Calculated properties

trimethylaluminum (TMA) on Cl-terminated Si(111) (one Cl per top-layer Si atom), molecular adsorption, coverage 0.87 nm⁻²
functional: r2SCAN+rVV10
remark: at best metastable, as a reacted form is lower in r2SCAN+rVV10
surface deformation energy: 0.00 eV
adsorbate distortion energy: 0.01 eV
interaction energy (E_int) of the distorted fragments, adsorbate and surface: -0.39 eV
nonlocal vdW term of the adsorption energy: -0.24 eV

BuPO3H2 adsorbed on TiN(111), with a full layer of O in the places of the next N, and H on one O in three, molecular adsorption, coverage 0.62 nm⁻²
functional: r2SCAN+rVV10
remark: an idealized termination
surface deformation energy: 0.27 eV
adsorbate distortion energy: 0.26 eV
interaction energy (E_int) of the distorted fragments, adsorbate and surface: -2.16 eV
nonlocal vdW term of the adsorption energy: -0.35 eV

AlMeCl2 adsorbed on bare Mo(110), molecular adsorption, coverage 0.89 nm⁻²
functional: r2SCAN+rVV10
remark: at best metastable, as a reacted form is lower in r2SCAN+rVV10
surface deformation energy: 0.19 eV
adsorbate distortion energy: 2.00 eV
interaction energy (E_int) of the distorted fragments, adsorbate and surface: -4.84 eV
nonlocal vdW term of the adsorption energy: -0.49 eV

Hf(OEt)4 adsorbed on β-Si3N4(0001) with 6.0 F and 6.0 NH per nm², molecular adsorption, coverage 0.67 nm⁻²
functional: r2SCAN+rVV10
surface deformation energy: 0.06 eV
adsorbate distortion energy: 0.26 eV
interaction energy (E_int) of the distorted fragments, adsorbate and surface: -1.40 eV
nonlocal vdW term of the adsorption energy: -0.64 eV